DFT results

Formula & Space group & Case & Theory & Result \\
\hline
alpha-WP$_2$ & - & ε_[001] = +1%, uniaxial & DFT (PBEsol) & maximum first-shell bond length around phosphorus 2.787 Å; mean lateral strain ε$_{lat}$ -0.295 % \\
Ca$_3$PSb & Pmm2 & -2.25% (010) biaxial strain & DFT (PBEsol) & maximum first-shell bond length around phosphorus 2.847 Å; strain component in the direction normal to (010) 1.314 % \\